Calculated properties

When ordered Cd₀.₆Zn₀.₄S (Cm, No. 8) is calculated with DFT (r2SCAN), the volume is 23 Å³/atom.
We ran hybrid DFT (HSE06) on a (101̄0)-oriented surface of Hf₂Mn₃Ga intermetallic (P6₃/mmc, No. 194) (4.2 Å film) and found that its net moment is 1.7 μB/atom.
When ordered Mg₀.₂Cd₀.₈S(112̄0) surface (R3m, No. 160) (8.2 Å film) is calculated with hybrid DFT (HSE06), the mean distance to the nearest neighbour is 2.459 Å, the distance between the film's outermost nuclei is 6.592 Å and the shortest distance between two atoms is 2.371 Å.
We ran hybrid DFT (HSE06) on YRhAl₄Ge₂ (yttrium rhodium aluminum germanide) (R3̄m, No. 166) (remark: doubtful: it includes the strain energy of another functional's geometry) and found that its energy of formation is -0.7 eV/atom.
When ordered Hf₀.₅Ti₀.₅MoN₂ (C2/m, No. 12) is calculated with r2SCAN+rVV10, the energy of formation is -1.1 eV/atom.
We ran hybrid DFT (HSE06) on the point defect Hf_{Ta} in TaRu₃Al₂ intermetallic (P4/mmm, No. 123) (1 in 4) and found that its substitution energy is 0.0 eV.
We ran HISS on Ba3Cu2Fe2O5Se2 (Fmmm) (remark: not the ground state) and found that its density of states within about 0.4 eV of the Fermi level is 0.008 states/eV per atom and its largest spin moment on one atom is 4.124 μB.
We ran DFT-PBEsol on the point defect V_{Cu}⁰ in Sr₂UCu₂S₅ (strontium uranium copper sulfide) (C2/m, No. 12) (30-atom cell) and found that its mean outward shift of the defect site's first shell of neighbours is 0.034 Å and its largest shift of a host atom is 0.133 Å.